First-principles data

Within r²SCAN, a complex of a C atom occupying an O lattice site and a Si atom occupying a Zr lattice site (C_{O}–Si_{Zr}) in m-ZrO2 (charge +3, at a 3-fold site of O, C1 symmetry) is found to have a mean distance from C to 2 O neighbours (for the defect's C) of 1.355 Å, a mean distance from Si to 2 O neighbours (for the defect's Si) of 1.732 Å and a net spin moment of 1 μB.